Simulation summary

formula; symmetry; method; result
rhombohedral Mg3Ga3N5; R3m; HSE06; "calculated minimum direct band gap 2.30 eV; calculated E_g^SOC 2.29 eV; D_calc 4.52 g/cm³; decomposition energy ΔE_d (compound minus competing phases) 59 meV/atom"
orthorhombic Al5O3N3; Pmm2; r2SCAN; calculated minimum direct band gap 4.20 eV
triclinic Zn9O8(OH)F; P1; HSE06+D3; "calculated minimum direct band gap 2.53 eV; D_calc 5.51 g/cm³"
HfNI; R-3m; HSE06; "calculated minimum direct band gap 2.94 eV; calculated E_g^SOC 1.35 eV"
trigonal Ga2SiS2; P-3m1; HSE06; "calculated minimum direct band gap 1.75 eV; calculated E_g^SOC 1.73 eV"
W2Se3S; P63/mmc; HSE06; "calculated minimum direct band gap 1.88 eV; calculated E_g^SOC 1.57 eV"
tetragonal Li3InSe2Cl2; P-4m2; HSE06; "calculated minimum direct band gap 3.13 eV; calculated E_g^SOC 3.01 eV"
MnSn2V8WO28; P-1; HSE06; calculated minimum direct band gap 1.31 eV
BaAg2GeS4; I-42m; r2SCAN+rVV10; calculated minimum direct band gap 1.39 eV
rhombohedral BaThAs2; R-3m; r2SCAN; calculated minimum direct band gap 0.80 eV
orthorhombic ThMo2O8 (thorium molybdate); P212121; HSE06; "calculated minimum direct band gap 5.17 eV; calculated E_g^SOC 5.11 eV"
triclinic Mg2Zn3TeS4; P1; HSE06; "calculated minimum direct band gap 3.33 eV; calculated E_g^SOC 3.20 eV"